Calculated properties

1. indium zinc oxide (amorphous, 2 In per 1 Zn), O atom (bonded to 1 In and 2 Zn; 3.65 Å from the defect) at an O vacancy (charge 0; the missing O was bonded to 3 In and 1 Zn; nearest metals Zn at 1.8 Å, In at 1.8 Å, In at 2.5 Å, In at 2.7 Å and Zn at 3.8 Å): r2SCAN meta-GGA (remark: such values missed their lab check; a learned potential made the glass) quadrupole coupling C_Q of ¹⁷O 3.55 MHz, field-gradient asymmetry η 0.48
2. single Pd atom adsorbed at the B step edge (triangular microfacet) of Cu(111): r2SCAN+rVV10 (remark: this method missed its lab check on barriers) hopping barrier on the upper terrace 0.041 eV, hopping barrier along the step's foot 0.401 eV, barrier for descending the step by a hop, from its upper edge 0.769 eV, Ehrlich-Schwoebel barrier by a hop (descent saddle less terrace saddle) 0.720 eV, barrier for descending the step by exchange, from its upper edge 0.098 eV, Ehrlich-Schwoebel barrier by exchange (descent saddle less terrace saddle) 0.048 eV
3. Ta4N5 [I4/m], In-on-N substitution, most stable of the symmetry-inequivalent sites, chemical-potential limits from the pure elements or the onset of spontaneous vacancies, other compounds neglected: PBEsol on r2SCAN geometries (remark: not checked against measurements) solution energy (Ta-rich, In from bulk In) 3.82 eV, solution energy (N-rich, In from bulk In) 6.09 eV
4. AlN, Re-on-Al substitution, charge -1, spin 5/2, about C3v symmetry, nucleus: N with 4 Al at 1.89 to 1.90 Å, 3.26 Å from the atom with the most spin: HSE06 hybrid DFT principal ¹⁴N hyperfine value (smallest in size) 1.45 MHz, principal ¹⁴N hyperfine value (middle in size) 1.45 MHz, principal ¹⁴N hyperfine value (largest in size) 2.29 MHz, core-polarization part of the isotropic ¹⁴N hyperfine coupling -0.13 MHz
5. V2AlC [P63/mmc], vacancy-mediated Sn diffusion, substituting for Al, as a complex with a vacant Al site: optB86b-vdW on r2SCAN geometries (remark: not checked against measurements) solute-vacancy binding energy (positive if they attract) 0.33 eV
6. splitting of Si3H8* into SiH3SiH2* and SiH3* on the silicon-terminated (10-12) face of NbSi2 already carrying 5.2 adsorbed iodine atoms per square nanometer, periodic surface cell of 1.53 square nanometres: optB88-vdW//rev-vdW-DF2 (remark: the same calculation in rev-vdW-DF2 missed its lab check on clean surfaces' barriers; DFT didn't follow the whole path) energy of the transition state relative to the gas-phase reactant 0.36 eV
7. AlSb (F-43m) with a substitutional silicon concentration of 1.1×10²¹ cm⁻³ (6.25% of the aluminum sublattice), periodically arranged neutral impurities, cell dimensions from r2SCAN+rVV10 for the undoped crystal, no spin-orbit interaction: TASK on r2SCAN geometries (remark: not checked against measurements) energy of the conduction valley at L relative to the band edge (undoped host) 0.373 eV, energy of the conduction valley at Γ relative to the band edge (undoped host) 0.956 eV
8. the transition state of the gas-phase ligand exchange PtH2(MeCp)(CH3) + AlH3 → PtH3(MeCp) + AlH2(CH3), singlet path, step 1 of 2: ωB97X-D3(BJ) magnitude of the imaginary frequency 393 cm-1, Pt-Al distance (additional bond between the two reactants) 2.68 Å, Pt-Al Mayer bond order (additional bond between the two reactants) 0.31, total Hirshfeld charge on the first reactant's atoms 0.26 e
9. 4H-SiC, vacancy-N pair (v(C)–N(C)), h and k C sites, moment 0 μB for q = +1 and 1 μB for q = 0, metastable structure for q = 0: HISS (remark: such barriers missed their lab check, and real ones can be far lower) Marcus capture barrier (electron capture at charge +1) 0.05 eV, classical capture barrier from the configuration-coordinate curves (hole capture at charge 0) 2.08 eV, Marcus capture barrier (hole capture at charge 0) 1.18 eV
10. HfO2 (polar orthorhombic Pca2₁) doped with Y on 12.5% of the cation sublattice and charge-balanced by vacancies on 3.12% of O sites, film constrained in plane to the (111) net of the polar phase, biaxially strained by -2%, own lowest-energy orientation, alloy modeled by one Hf28Y4O62 SQS: DFT (PBEsol) (remark: not checked against measurements) energy relative to the polar Pca21 film -0.3 meV per formula unit
11. monolayer SnSe2 on a polar monolayer of α-In2Se3-type Al2Se3, 1×1 on 1×1 cells, the polar layer strained to fit, as the polar layer's dipole switches from away from SnSe2 to toward it: optB86b-vdW (remark: not checked against measurements; rough, as the gap is nearly or fully closed; sensitive to the choice of valence shells) change in energy 0.42 meV/Å²
12. scission of surface-bound Hf(NH3)Cl into surface-bound HfCl and NH3 on the Hf/N termination of HfN(100): RPBE//rev-vdW-DF2 (remark: the saddle is mainly another motion than the bond's breaking) activation barrier from the adsorbed reactant 0.48 eV